Simulation summary

D019 SnNi3 / optB88-vdW (remark: doubtful) / density of states within about 0.2 eV of the Fermi energy 0.643 states/eV per atom
Ge7C [#215], N replacing C (N_C), site fraction 1/4 / DFT-PBE / a-axis length 5.495 Å / average distance from the dopant site to its 4 nearest neighbors 2.166 Å / relative variation of the volume per atom 0.476 %
GaInSSe [#156], ultrathin sheet, number of layers: 3 / PET-OMAD-S+D3(BJ) (machine-learned potential) / energy of cleavage 0.53 J/m2
PtWS3Te [#156] / rev-vdW-DF2 / a-axis length 3.384 Å / lattice constant c 12.35 Å
GeSi5C6 [#156], neutral C antisite on the Ge site (C_Ge), pure-element reservoirs, 48-atom supercell / DFT-PBEsol / energy of formation 2.13 eV
Sn2CuAu [#164] / DFT-PBE / frequency of the lowest Γ-point optical mode (negative values denote imaginary frequencies) 81.35 cm⁻¹
carbon, As on a lattice site (As_C) in a sheet, site fraction 1/54 / DFT-PBE (remark: doubtful) / substitution energy 3.93 eV
tetragonal barium peroxide [#139], (001) surface plane, 16.9 Å slab / DFT (r2SCAN) / E_vac − E_VBM 4.64 eV